Computed values

When CuIn₃O₆ (Ia3̄) is calculated with HSE06 hybrid DFT, the theoretical band gap is 2.22 eV. When YAP (yttrium orthoaluminate) is calculated with HSE06 hybrid DFT, the theoretical band gap is 7.36 eV. We ran GW (G0W0@HSE06) on AsCaK₈O₂₄ReSrW₄ (P1) (start: HSE06) and found that its theoretical band gap is 6.42 eV. When As₃Sc₃Sr (R3m) is calculated with r2SCAN meta-GGA, the theoretical band gap is 0.00 eV. We ran r2SCAN meta-GGA on FeHfZn₂ (Fm3̄m) and found that its theoretical band gap is 0.00 eV. When CoO₅Sr₂Y (P2₁) is calculated with r²SCAN+U, the theoretical band gap is 1.70 eV. When Mg₅Si (R3̄m) is calculated with r2SCAN meta-GGA, the theoretical band gap is 0.00 eV. We ran r2SCAN meta-GGA on N₃NbSnSr (P2/c) and found that its theoretical band gap is 0.69 eV. When samarium orthoferrite (R3c) is calculated with HSE06 hybrid DFT (remark: 4f levels left out), the theoretical band gap is 3.82 eV. Experiment gives SmFeO3 (Pnma) an optical gap of 2.06 eV. We ran r²SCAN+rVV10 on MoO₆SbSc (Pbca) and found that its theoretical band gap is 2.60 eV. When CuF₆Tl (Fm3̄m) is calculated with HSE06 hybrid DFT, the theoretical band gap is 2.34 eV. When AlCu₃O₆ (R3̄m) is calculated with r2SCAN meta-GGA, the theoretical band gap is 1.14 eV. We ran HSE06 hybrid DFT on Rb4Pd2O(AsO4)2 (P42/m) and found that its theoretical band gap is 3.03 eV. When Ag2GeO3 (Pnma) (no spin) is calculated with r²SCAN+rVV10, the theoretical band gap is 0.25 eV. In the lab, Ag2GeO3 (phase not stated) shows a band gap of 1.8 eV. We ran HSE06 hybrid DFT on double perovskite O₆RuSr₂Tm (remark: 4f levels left out) and found that its theoretical band gap is 2.33 eV. We ran r²SCAN+rVV10 on alpha-diselenium dibromide and found that its theoretical band gap is 1.77 eV. We ran r²SCANh on Cu2OsTaO6 (R-3) and found that its theoretical band gap is 0.43 eV. When Cu₄FeMnO₆ (Cm) is calculated with r²SCAN+U, the theoretical band gap is 0.74 eV. We ran r2SCAN meta-GGA on H₈HfSc₃ (Cmmm) and found that its theoretical band gap is 0.00 eV. When AuCuMgO₂ (Pmm2) is calculated with r2SCAN meta-GGA, the theoretical band gap is 0.00 eV. When nickel manganite (P4₁22) is calculated with r²SCAN+U, the theoretical band gap is 1.15 eV. We ran r2SCAN meta-GGA on Fe₃W (Cmcm) and found that its theoretical band gap is 0.00 eV. When LiPN2 (Pca21) is calculated with HSE06 hybrid DFT, the theoretical band gap is 5.58 eV. When AlO₄W (C2/m) is calculated with HSE06 hybrid DFT, the theoretical band gap is 2.34 eV. We ran r2SCAN meta-GGA on KMnMoO4F (C2/c) and found that its theoretical band gap is 2.54 eV. When chalcopyrite zinc germanium arsenide is calculated with HSEsol, the theoretical band gap is 1.10 eV. Measurements on it find a band gap of 1.15 eV (chalcopyrite, 300 K). We ran r2SCAN meta-GGA on B₇H₂₆Li₅ (Cmmm) and found that its theoretical band gap is 6.14 eV. We ran HSE06 hybrid DFT on F₆K₄Mg₂O₆OsTa (P3m1) and found that its theoretical band gap is 1.30 eV. When Cu₂O₄Sr₃ (C2/m) is calculated with r2SCAN meta-GGA, the theoretical band gap is 2.42 eV. We ran r2SCAN meta-GGA on NbO₄Os (C2/m) and found that its theoretical band gap is 0.00 eV. We ran r2SCAN meta-GGA on YBO3 (Pm-3m) and found that its theoretical band gap is 3.35 eV. When La3ZrS5 (Amm2) (no spin) is calculated with r²SCAN+rVV10, the theoretical band gap is 0.00 eV.